HISS gives a Si dangling bond (backed by two Si and one Ge, a centre of the Pb family) near the interface of SiO₂/Si₀.₅Ge₀.₅(001) strained to Si (0.9 Å into the Si0.5Ge0.5 from interface 1, total charge +1, reaction: Si-H + H on an anion → bare Si + H2) (remark: one path at one site in one model; the reactants have a lower arrangement; the same calculation in HSE06 missed its lab check) an energy of the initial state relative to the neutral dangling bond alone, H2 in the gas and a hole at the valence edge of Si0.5Ge0.5 of -0.21 eV.